DFT results

| Crystal | Space group | System | Functional | Remark | Result |
|---|---|---|---|---|---|
| H6AsNO4 | I-42d, No. 122 | N-site C, 1 out of 4 | r2SCAN meta-GGA | doubtful: the cell's symmetry or starting geometry may have kept it from a lower structure | energy of substitution 4.33 eV |
| Nb8As3P5 | Cmm2, No. 35 | neutral antisite As on the P sublattice (site 2 of 3), cell size N_atoms = 32 | r2SCAN meta-GGA | - | avg. 1NN radial relaxation around the defect (+ outward, − inward) 0.044 angstrom; maximum host-atom displacement 0.045 angstrom |
| La2OSe2 | Cmc21, No. 36 | - | DFT (PBEsol) | - | lowest Γ-point phonon frequency excluding acoustic modes (imaginary reported as negative) 61.58 cm⁻¹ |
| In4NP3 | Amm2, No. 38 | N-site As, 1 out of 4 | r2SCAN meta-GGA | - | lattice constant a 4.062 angstrom; b-axis lattice constant 8.152 angstrom; length of lattice vector c 11.46 angstrom; average nearest-neighbor distance at the 4-coordinate dopant site 2.660 angstrom; relative variation of the volume per atom 3.306 % |